compound & case & method & DOS within ~0.2 eV of E$_F$ [states/eV per atom] \\
\hline
BaAg$_3$In & thin film exposing the (100) face, t ≈ 8 Å, outermost Ag atoms replaced with Zn & DFT-PBEsol & 0.742 \\